Relaxed structures from a DFT study of these cases:
- rutile TiO2 with 1 In for Ti and 1 Cl for O in 16 formula units; lowest arrangement found, stress-free
- anatase TiO2 with 1 In for Ti and 1 Cl for O in 16 formula units; lowest arrangement found, stress-free
- α-PbO2-type TiO2 with 1 In for Ti and 1 Cl for O in 16 formula units; lowest arrangement found, stress-free

They can include metastable forms, forms that only their symmetry keeps from distorting, and reference structures, such as a clean host or a free molecule. Many lattices were held, and may come from another functional. Learned potentials proposed many of the starting structures, and made any amorphous part.

A crystal, started in the rutile structure (InTi15O31Cl), loosely relaxed in PBEsol with the lattice free:
{"group": "Cm", "cell": {"a": 11.911, "b": 12.925, "c": 8.979, "beta": 131.29}, "sites": [["Cl", "2a", 0.3887, 0.5, 0.279], ["In", "2a", 0.494, 0.5, 0.0011], ["O", "2a", 0.0759, 0.5, 0.6571], ["O", "2a", 0.0916, 0, 0.6903], ["O", "2a", 0.1466, 0.5, 0.2941], ["O", "2a", 0.153, 0, 0.3186], ["O", "2a", 0.3236, 0.5, 0.6728], ["O", "2a", 0.3535, 0, 0.691], ["O", "2a", 0.3901, 0, 0.2856], ["O", "4b", 0.0842, 0.2459, 0.1771], ["O", "4b", 0.1084, 0.4027, 0.977], ["O", "4b", 0.1141, 0.347, 0.4848], ["O", "4b", 0.1272, 0.1013, 0.9883], ["O", "4b", 0.1274, 0.152, 0.5076], ["O", "4b", 0.1413, 0.2492, 0.7918], ["O", "4b", 0.3367, 0.2527, 0.1801], ["O", "4b", 0.3416, 0.3978, 0.969], ["O", "4b", 0.3667, 0.1534, 0.4885], ["O", "4b", 0.368, 0.0972, 0.9867], ["O", "4b", 0.371, 0.3486, 0.5005], ["O", "4b", 0.395, 0.2524, 0.7956], ["Ti", "2a", 0.0053, 0.5, 0.0096], ["Ti", "2a", 0.106, 0.5, 0.4642], ["Ti", "2a", 0.1558, 0, 0.5393], ["Ti", "2a", 0.2016, 0.5, 0.9239], ["Ti", "2a", 0.2484, 0, 0.9891], ["Ti", "2a", 0.3561, 0, 0.4662], ["Ti", "2a", 0.3816, 0.5, 0.5324], ["Ti", "4b", 0.0077, 0.249, 0.5215], ["Ti", "4b", 0.1273, 0.2464, 0.0087], ["Ti", "4b", 0.259, 0.25, 0.5239], ["Ti", "4b", 0.3747, 0.2544, 0.0064]]}

A crystal, started in the rutile structure (InTi15O31Cl), loosely relaxed in PBEsol with the lattice free:
{"group": "Cm", "cell": {"a": 12.961, "b": 11.902, "c": 9.311, "beta": 133.89}, "sites": [["Cl", "2a", 0.3449, 0.5, 0.7083], ["In", "2a", 0.0048, 0.5, 0.5031], ["O", "2a", 0.1459, 0.5, 0.2972], ["O", "2a", 0.1523, 0, 0.8086], ["O", "2a", 0.1644, 0.5, 0.8254], ["O", "2a", 0.1696, 0, 0.3318], ["O", "2a", 0.3401, 0, 0.1809], ["O", "2a", 0.3495, 0.5, 0.2019], ["O", "2a", 0.3537, 0, 0.706], ["O", "4b", 0.0963, 0.3598, 0.4859], ["O", "4b", 0.0979, 0.374, 0.0049], ["O", "4b", 0.0988, 0.1229, 0.5052], ["O", "4b", 0.1003, 0.1242, 0.0091], ["O", "4b", 0.1537, 0.2384, 0.3049], ["O", "4b", 0.158, 0.2517, 0.8144], ["O", "4b", 0.346, 0.253, 0.6964], ["O", "4b", 0.3461, 0.2505, 0.1971], ["O", "4b", 0.3965, 0.3758, 0.4932], ["O", "4b", 0.4041, 0.1267, 0.0022], ["O", "4b", 0.4045, 0.1367, 0.5141], ["O", "4b", 0.4127, 0.3758, 0.0193], ["Ti", "2a", 0.0009, 0.5, 0.9956], ["Ti", "2a", 0.0343, 0, 0.0627], ["Ti", "2a", 0.4862, 0.5, 0.4755], ["Ti", "4b", 0.2231, 0.3645, 0.4497], ["Ti", "4b", 0.2463, 0.3707, 0.9938], ["Ti", "4b", 0.2466, 0.1211, 0.9918], ["Ti", "4b", 0.267, 0.1269, 0.5234], ["Ti", "4b", 0.4861, 0.2544, 0.9783], ["Ti", "4b", 0.4902, 0.2568, 0.4779]]}

A crystal, started in the rutile structure (1 Cl, 1 In, 31 O and 15 Ti atoms), loosely relaxed in PBEsol with the lattice free:
48
Lattice="4.5857 4.5628 5.9555 4.5607 4.5879 -5.9555 -4.7713 4.7734 -5.9753" pbc="T T T"
O 0.789 8.43 -10.424
O -1.592 7.942 -8.918
Ti 2.065 7.106 -7.455
O 0.78 8.44 -7.467
In 2.174 11.551 -7.509
Ti -2.364 6.94 -7.438
Ti 4.458 4.626 -5.991
O 1.329 6.021 -5.997
Ti 4.391 9.346 -5.955
O 3.052 7.864 -5.941
O 1.194 10.68 -5.843
O 3.048 12.531 -5.844
O 0.878 3.7 -4.486
O 3.651 5.462 -4.489
Ti 2.053 7.07 -4.474
O 0.736 8.352 -4.469
O 5.292 8.432 -4.467
O 3.526 10.199 -4.472
Cl -1.084 5.649 -4.447
Ti 2.127 11.6 -4.414
O 5.852 6.015 -3.156
O -1.405 3.191 -2.955
Ti 4.532 4.702 -3.029
O 1.383 5.983 -2.956
O 3.044 7.884 -2.996
Ti 4.392 9.349 -2.967
O 1.221 10.733 -2.962
O 5.839 10.682 -2.996
Ti 0.177 4.41 -2.821
O 5.377 8.349 -1.616
O -0.881 5.456 -1.543
O 3.718 5.486 -1.493
Ti 2.068 7.083 -1.501
O 0.727 8.362 -1.511
O 3.573 10.152 -1.468
O 0.888 3.691 -1.355
Ti 4.715 9.023 -0.093
O 1.362 1.435 -0.026
O 3.142 3.212 -0.026
Ti 4.537 4.68 -0.035
O 1.298 6.087 0.015
O 3.143 7.807 -0.042
Ti 2.005 2.573 1.385
O 3.699 5.486 1.467
Ti 2.102 7.093 1.479
O 3.15 3.282 2.799
Ti 4.462 4.606 2.927
O 3.675 5.417 4.462

A crystal, started in the rutile structure (InTi15O31Cl), relaxed in PBEsol with the lattice free:
{"group": "Cm", "cell": {"a": 12.962, "b": 11.898, "c": 9.291, "beta": 133.76}, "sites": [["Cl", "2a", 0.2105, 0.5, 0.7028], ["In", "2a", 0.3815, 0, 0.5019], ["O", "2a", 0.0205, 0.5, 0.2926], ["O", "2a", 0.0225, 0, 0.7997], ["O", "2a", 0.0383, 0.5, 0.8225], ["O", "2a", 0.0422, 0, 0.3261], ["O", "2a", 0.2129, 0, 0.1775], ["O", "2a", 0.2194, 0.5, 0.1944], ["O", "2a", 0.227, 0, 0.7011], ["O", "4b", 0.0276, 0.2382, 0.3001], ["O", "4b", 0.0286, 0.25, 0.8034], ["O", "4b", 0.2148, 0.2486, 0.1861], ["O", "4b", 0.2188, 0.2528, 0.6915], ["O", "4b", 0.2716, 0.3752, 0.4922], ["O", "4b", 0.2773, 0.1359, 0.5082], ["O", "4b", 0.2775, 0.1262, 0.9986], ["O", "4b", 0.2865, 0.375, 0.0171], ["O", "4b", 0.4671, 0.142, 0.4769], ["O", "4b", 0.4704, 0.1268, 0.9999], ["O", "4b", 0.4716, 0.3764, 0.0021], ["O", "4b", 0.473, 0.3782, 0.5024], ["Ti", "2a", 0.3721, 0, 0.9897], ["Ti", "2a", 0.3862, 0.5, 0.5257], ["Ti", "2a", 0.4077, 0.5, 0.0567], ["Ti", "4b", 0.0986, 0.3643, 0.4443], ["Ti", "4b", 0.1309, 0.1289, 0.0097], ["Ti", "4b", 0.1317, 0.3787, 0.0132], ["Ti", "4b", 0.1404, 0.1266, 0.517], ["Ti", "4b", 0.3594, 0.2539, 0.9729], ["Ti", "4b", 0.3901, 0.2562, 0.5224]]}

A crystal, started in the rutile structure (InTi15O31Cl), relaxed in r2SCAN+rVV10 with the lattice free:
{"group": "Cm", "cell": {"a": 12.941, "b": 11.943, "c": 9.27, "beta": 133.82}, "sites": [["Cl", "2a", 0.2116, 0.5, 0.7029], ["In", "2a", 0.3812, 0, 0.5018], ["O", "2a", 0.0202, 0.5, 0.2924], ["O", "2a", 0.0225, 0, 0.799], ["O", "2a", 0.0381, 0.5, 0.8223], ["O", "2a", 0.0428, 0, 0.3264], ["O", "2a", 0.213, 0, 0.1778], ["O", "2a", 0.2199, 0.5, 0.1953], ["O", "2a", 0.2271, 0, 0.7015], ["O", "4b", 0.0274, 0.2388, 0.2989], ["O", "4b", 0.0285, 0.2501, 0.8031], ["O", "4b", 0.2155, 0.2486, 0.1874], ["O", "4b", 0.219, 0.2527, 0.6916], ["O", "4b", 0.2716, 0.3752, 0.4917], ["O", "4b", 0.2774, 0.1355, 0.5084], ["O", "4b", 0.2776, 0.1263, 0.9987], ["O", "4b", 0.2868, 0.375, 0.0179], ["O", "4b", 0.4671, 0.1414, 0.477], ["O", "4b", 0.4705, 0.1267, 0.0001], ["O", "4b", 0.4721, 0.3765, 0.0025], ["O", "4b", 0.4732, 0.3779, 0.5018], ["Ti", "2a", 0.3716, 0, 0.9911], ["Ti", "2a", 0.3853, 0.5, 0.523], ["Ti", "2a", 0.407, 0.5, 0.0573], ["Ti", "4b", 0.0986, 0.364, 0.4445], ["Ti", "4b", 0.1302, 0.1287, 0.0091], ["Ti", "4b", 0.1308, 0.3785, 0.0126], ["Ti", "4b", 0.1406, 0.1266, 0.5181], ["Ti", "4b", 0.3609, 0.2542, 0.9751], ["Ti", "4b", 0.3884, 0.2557, 0.5194]]}

A crystal, started in the rutile structure (InTi15O31Cl), relaxed in LDA with the lattice free:
{"group": "Cm", "cell": {"a": 12.856, "b": 11.817, "c": 9.181, "beta": 133.88}, "sites": [["Cl", "2a", 0.2094, 0.5, 0.7029], ["In", "2a", 0.381, 0, 0.502], ["O", "2a", 0.0214, 0.5, 0.2933], ["O", "2a", 0.0235, 0, 0.8001], ["O", "2a", 0.0386, 0.5, 0.8225], ["O", "2a", 0.0434, 0, 0.3269], ["O", "2a", 0.2131, 0, 0.1788], ["O", "2a", 0.2208, 0.5, 0.1975], ["O", "2a", 0.2271, 0, 0.7024], ["O", "4b", 0.0269, 0.2373, 0.2978], ["O", "4b", 0.0293, 0.2506, 0.8038], ["O", "4b", 0.2163, 0.2485, 0.1898], ["O", "4b", 0.2184, 0.254, 0.6912], ["O", "4b", 0.2718, 0.3755, 0.4926], ["O", "4b", 0.2779, 0.1361, 0.5098], ["O", "4b", 0.2781, 0.1262, 0.9998], ["O", "4b", 0.287, 0.3754, 0.0184], ["O", "4b", 0.4667, 0.1416, 0.4754], ["O", "4b", 0.471, 0.127, 0.0005], ["O", "4b", 0.4714, 0.3765, 0.0005], ["O", "4b", 0.4733, 0.378, 0.5014], ["Ti", "2a", 0.3736, 0, 0.9926], ["Ti", "2a", 0.3835, 0.5, 0.5192], ["Ti", "2a", 0.4073, 0.5, 0.0557], ["Ti", "4b", 0.0991, 0.3637, 0.4452], ["Ti", "4b", 0.1291, 0.1281, 0.0068], ["Ti", "4b", 0.1316, 0.3777, 0.0126], ["Ti", "4b", 0.1396, 0.1264, 0.5182], ["Ti", "4b", 0.3611, 0.2536, 0.9764], ["Ti", "4b", 0.3862, 0.2553, 0.5162]]}

A crystal, started in the columbite structure (1 Cl, 1 In, 31 O and 15 Ti atoms), loosely relaxed in PBEsol with the lattice free:
48
Lattice="4.5053 5.5223 0.0359 4.7173 -5.698 -0.004 -0.0345 -0.0358 -9.8502" pbc="T T T"
O 3.299 2.041 -9.559
O 3.393 -3.573 -9.465
O 3.535 -0.755 -9.459
O 8.173 -0.87 -9.409
Ti 7.098 -2.246 -8.757
Ti 2.227 -1.85 -8.65
Ti 4.45 0.894 -8.666
Ti 4.638 -4.705 -8.638
O 5.92 -3.633 -7.828
O 1.02 -0.713 -7.848
O 5.733 2.021 -7.827
Cl 5.697 -0.813 -7.541
O 3.252 -2.25 -7.069
O 3.449 0.656 -7.095
O 8.136 0.54 -6.991
O 3.293 3.374 -7.034
Ti 6.794 1.627 -6.268
Ti 2.331 1.73 -6.156
Ti 4.547 4.489 -6.155
Ti 4.341 -1.688 -5.688
O 1.078 0.57 -5.494
O 5.712 3.378 -5.285
O 5.933 -2.407 -5.214
O 5.693 0.627 -5.202
O 3.437 -3.229 -4.786
O 8.112 -0.89 -4.599
O 3.355 2.025 -4.524
O 3.483 -0.703 -4.422
In 4.615 -4.704 -3.783
Ti 4.573 0.914 -3.734
Ti 2.169 -1.914 -3.608
Ti 6.949 -1.926 -3.582
O 6.013 -3.506 -2.824
O 5.677 -0.787 -2.846
O 1.066 -0.704 -2.814
O 5.853 2.016 -2.84
O 3.389 -2.211 -2.074
O 3.557 0.577 -2.062
O 3.321 3.415 -2.031
O 8.069 0.476 -1.935
Ti 2.289 1.697 -1.371
Ti 4.671 -1.087 -1.213
Ti 6.941 1.662 -1.186
Ti 4.556 4.553 -1.145
O 5.896 -2.203 -0.377
O 5.621 0.565 -0.379
O 1.034 0.665 -0.428
O 5.774 3.388 -0.373

A crystal, started in the columbite structure (1 Cl, 1 In, 31 O and 15 Ti atoms), loosely relaxed in PBEsol with the lattice free:
48
Lattice="4.5248 5.5123 0.0255 4.6657 -5.6289 0.0454 -0.0765 0.0177 -9.8752" pbc="T T T"
O 3.357 -3.438 -9.469
Cl 3.516 2.133 -9.547
O 8.085 -0.705 -9.392
O 3.508 -0.684 -9.241
Ti 4.56 -4.589 -8.622
Ti 2.246 -1.822 -8.61
Ti 6.813 -1.844 -8.563
Ti 4.788 0.645 -8.345
O 5.875 -3.535 -7.766
O 1.003 -0.667 -7.801
O 5.828 2.041 -7.731
O 5.647 -0.794 -7.588
O 8.086 0.596 -6.973
O 3.255 3.419 -6.985
O 3.322 -2.15 -6.924
O 3.513 0.621 -6.92
Ti 2.259 1.795 -6.185
Ti 4.559 4.51 -6.177
Ti 6.864 1.719 -6.109
Ti 4.499 -1.108 -5.945
O 0.987 0.662 -5.352
O 5.813 -2.221 -5.296
O 5.566 0.609 -5.311
O 5.731 3.373 -5.296
O 3.269 2.099 -4.558
O 3.332 -3.496 -4.52
O 3.466 -0.702 -4.45
O 8.12 -0.732 -4.522
Ti 4.513 -4.697 -3.757
Ti 6.85 -1.832 -3.674
Ti 4.492 0.992 -3.715
Ti 2.186 -1.857 -3.615
O 5.678 -0.652 -2.994
O 5.765 -3.461 -2.912
O 0.991 -0.653 -2.857
O 5.733 2.053 -2.801
O 3.245 -2.245 -2.124
O 3.424 0.69 -2.135
O 3.227 3.465 -2.115
O 8.102 0.563 -2.024
Ti 2.063 1.79 -1.458
In 4.606 -0.972 -1.201
Ti 6.915 1.733 -1.21
Ti 4.524 4.518 -1.19
O 0.996 0.653 -0.443
O 5.854 3.47 -0.359
O 5.993 -2.311 -0.27
O 5.768 0.597 -0.219

A crystal, started in the columbite structure (1 Cl, 1 In, 31 O and 15 Ti atoms), loosely relaxed in PBEsol with the lattice free:
48
Lattice="4.5125 5.5162 0.0059 4.6755 -5.6511 -0.0151 0.0101 -0.0189 -9.8703" pbc="T T T"
O 8.122 -0.908 -9.573
O 3.274 -3.386 -9.513
O 3.323 2.005 -9.498
O 3.578 -0.73 -9.435
In 4.645 -4.74 -8.679
Ti 6.84 -1.93 -8.645
Ti 4.563 0.906 -8.643
Ti 2.424 -1.845 -8.48
O 6.017 -3.469 -7.767
O 5.673 -0.759 -7.792
O 5.837 1.998 -7.764
O 1.124 -0.749 -7.736
O 3.438 -2.212 -6.953
O 3.576 0.585 -7.005
O 3.351 3.394 -7.02
O 8.08 0.479 -6.86
Ti 2.42 1.815 -6.264
Ti 6.913 1.656 -6.17
Ti 4.704 -1.036 -6.1
Ti 4.589 4.46 -6.141
O 1.14 0.626 -5.443
O 5.902 -2.218 -5.319
O 5.642 0.552 -5.295
O 5.812 3.346 -5.311
O 8.214 -0.813 -4.561
O 3.443 -3.488 -4.549
O 3.571 -0.727 -4.543
O 3.355 2.08 -4.544
Ti 4.817 -4.594 -3.995
Ti 6.91 -1.893 -3.705
Ti 2.284 -1.832 -3.698
Ti 4.531 0.93 -3.709
O 5.932 -3.561 -2.943
O 5.617 -0.819 -2.864
O 1.056 -0.684 -2.912
O 5.747 2.1 -2.851
Cl 7.92 0.518 -2.155
O 3.543 0.606 -2.091
O 3.301 3.369 -2.09
O 3.295 -2.107 -2.036
Ti 2.305 1.736 -1.256
Ti 4.624 -1.053 -1.223
Ti 4.558 4.446 -1.247
Ti 6.605 2.05 -1.043
O 1.073 0.587 -0.582
O 5.832 -2.238 -0.407
O 5.575 0.605 -0.405
O 5.7 3.432 -0.238

A crystal, started in the columbite structure (1 Cl, 1 In, 31 O and 15 Ti atoms), relaxed in PBEsol with the lattice free:
48
Lattice="4.5124 5.5062 0.0239 4.6857 -5.6498 0.0361 -0.0646 0.0107 -9.8687" pbc="T T T"
O 3.349 -3.497 -9.503
O 3.49 -0.683 -9.49
O 3.229 2.122 -9.483
O 8.088 -0.749 -9.368
Ti 2.195 -1.759 -8.651
Ti 4.385 0.911 -8.735
Ti 4.595 -4.578 -8.619
Ti 6.804 -1.888 -8.519
O 5.668 -0.639 -7.894
O 5.65 2.093 -7.927
O 1.004 -0.604 -7.812
O 5.826 -3.462 -7.722
O 3.16 -2.245 -7.134
O 3.441 0.715 -7.072
O 8.066 0.551 -6.999
O 3.267 3.469 -6.997
Ti 6.683 1.657 -6.47
In 4.541 -1.019 -6.139
Ti 2.286 1.855 -6.117
Ti 4.561 4.549 -6.13
O 1.071 0.647 -5.304
O 5.63 0.694 -5.282
O 5.759 3.435 -5.294
O 6.035 -2.234 -5.237
Cl 3.609 -3.386 -4.651
O 3.352 2.101 -4.512
O 8.223 -0.783 -4.434
O 3.452 -0.599 -4.358
Ti 6.91 -1.899 -3.65
Ti 4.565 0.984 -3.662
Ti 2.266 -1.756 -3.611
Ti 4.884 -4.945 -3.494
O 5.857 2.059 -2.851
O 5.952 -3.56 -2.818
O 5.661 -0.745 -2.849
O 1.079 -0.681 -2.697
O 3.365 -2.133 -2.044
O 8.15 0.553 -2.017
O 3.541 0.673 -2.033
O 3.303 3.425 -2.012
Ti 4.705 -1.053 -1.217
Ti 6.922 1.72 -1.215
Ti 2.308 1.79 -1.238
Ti 4.472 4.485 -1.036
O 5.872 -2.183 -0.362
O 5.622 0.6 -0.44
O 1.027 0.672 -0.372
O 5.769 3.352 -0.387

A crystal, started in the columbite structure (1 Cl, 1 In, 31 O and 15 Ti atoms), loosely relaxed in r2SCAN+rVV10 with the lattice free:
48
Lattice="4.5173 5.5102 0.0243 4.677 -5.6426 0.0381 -0.067 0.012 -9.8816" pbc="T T T"
O 3.338 -3.484 -9.514
O 3.483 -0.672 -9.504
O 3.231 2.13 -9.492
O 8.078 -0.734 -9.385
Ti 2.196 -1.755 -8.666
Ti 4.386 0.916 -8.741
Ti 4.586 -4.567 -8.625
Ti 6.798 -1.872 -8.53
O 5.662 -0.628 -7.897
O 5.641 2.103 -7.928
O 1.001 -0.598 -7.823
O 5.81 -3.445 -7.725
O 3.158 -2.239 -7.149
O 3.437 0.711 -7.077
O 8.056 0.562 -7.009
O 3.271 3.466 -7.009
Ti 6.67 1.671 -6.471
In 4.535 -1.018 -6.147
Ti 2.285 1.855 -6.126
Ti 4.561 4.554 -6.143
O 1.078 0.641 -5.308
O 5.626 0.69 -5.29
O 5.757 3.434 -5.307
O 6.031 -2.222 -5.24
Cl 3.605 -3.379 -4.659
O 3.355 2.107 -4.517
O 8.218 -0.768 -4.439
O 3.443 -0.592 -4.368
Ti 6.915 -1.887 -3.659
Ti 4.566 0.986 -3.665
Ti 2.263 -1.75 -3.616
Ti 4.881 -4.927 -3.495
O 5.66 -0.735 -2.851
O 5.851 2.07 -2.851
O 5.941 -3.549 -2.813
O 1.08 -0.674 -2.703
O 3.363 -2.132 -2.048
O 8.147 0.555 -2.016
O 3.54 0.671 -2.033
O 3.309 3.422 -2.017
Ti 4.699 -1.047 -1.223
Ti 6.917 1.726 -1.214
Ti 2.309 1.792 -1.232
Ti 4.472 4.49 -1.041
O 5.865 -2.18 -0.358
O 5.626 0.602 -0.436
O 1.032 0.671 -0.368
O 5.768 3.357 -0.386

A crystal, started in the columbite structure (1 Cl, 1 In, 31 O and 15 Ti atoms), loosely relaxed in LDA with the lattice free:
48
Lattice="4.4892 5.4559 0.0211 4.6299 -5.5722 0.0375 -0.063 0.0142 -9.7979" pbc="T T T"
O 3.303 -3.431 -9.425
O 3.459 -0.659 -9.431
O 3.206 2.121 -9.411
O 8.013 -0.704 -9.292
Ti 4.37 0.91 -8.674
Ti 2.184 -1.738 -8.6
Ti 4.541 -4.513 -8.538
Ti 6.744 -1.854 -8.469
O 5.603 2.103 -7.871
O 0.991 -0.583 -7.762
O 5.615 -0.598 -7.844
O 5.765 -3.399 -7.658
O 3.135 -2.209 -7.084
O 3.418 0.716 -7.023
O 8.004 0.563 -6.929
O 3.25 3.439 -6.95
Ti 6.614 1.675 -6.409
In 4.5 -0.99 -6.101
Ti 2.273 1.843 -6.072
Ti 4.525 4.523 -6.104
O 1.073 0.633 -5.261
O 5.732 3.39 -5.275
O 5.974 -2.187 -5.203
O 5.584 0.698 -5.239
Cl 3.58 -3.341 -4.621
O 3.325 2.091 -4.474
O 8.159 -0.753 -4.403
O 3.42 -0.579 -4.33
Ti 6.856 -1.864 -3.625
Ti 2.23 -1.736 -3.609
Ti 4.531 0.971 -3.623
Ti 4.834 -4.878 -3.468
O 5.891 -3.497 -2.797
O 5.607 -0.711 -2.837
O 5.816 2.053 -2.834
O 1.076 -0.677 -2.665
O 3.334 -2.105 -2.039
O 8.09 0.559 -1.994
O 3.518 0.664 -2.008
O 3.283 3.394 -2
Ti 4.641 -1.022 -1.224
Ti 6.861 1.732 -1.207
Ti 2.279 1.786 -1.217
Ti 4.436 4.462 -1.033
O 5.819 -2.147 -0.362
O 5.579 0.61 -0.437
O 1.017 0.669 -0.363
O 5.733 3.326 -0.395
